First-principles data

crystal & space group & system & functional & lowest zone-center optical phonon frequency (negative if imaginary) [cm⁻¹] \\
\hline
Ti$_4$ZnC$_2$P & #187 & - & MACE-MPA-0 (machine-learned potential) & 91.23 \\
strontia (SrO) & #194 & with the lattice vectors of BaO & LDA & -43.80 \\
SnIn4Te7 & P-3m1 & - & r²SCAN+rVV10 & -43.17 \\
In2Te & C2/m & -1.5% biaxial strain in the (001) plane & PBEsol & 14.07 \\